Calculated properties

| crystal | space group | system | method | result |
|---|---|---|---|---|
| MgZnO2 | Pmc21 | Ag on Zn's site, an ordered alloy | DD-RSH-CAM | r_min(Ag–O), charge state q = +1 2.08 Å; Ag displacement from the ideal lattice site, charge state +1 0.12 Å; r_min(Ag–O), charge state q = 0 2.06 Å; Ag displacement from the ideal lattice site, charge state 0 0.07 Å; r_min(Ag–O), charge state q = -1 2.27 Å; Ag displacement from the ideal lattice site, charge state -1 0.02 Å |
| ordered Hf0.5Zr0.5O2 | Cmmm | Ag substitutional on Zr (AgZr) | DD-RSH-CAM | r_min(Ag–O), charge state q = -3 2.28 Å; Ag displacement from the ideal lattice site, charge state -3 0.01 Å |
| rhombohedral BaTiO3 | R3m | interstitial Ag | DD-RSH-CAM | r_min(Ag–O), charge state q = +3 1.95 Å; r_min(Ag–O), charge state q = +2 2.07 Å; r_min(Ag–O), charge state q = +1 2.11 Å |